K4InTaCl12 in R-3m, #166, under biaxial strain of +1.5% in the (0001) plane by DFT-PBEsol (remark: doubtful) => conduction-band effective mass 1.92 m_e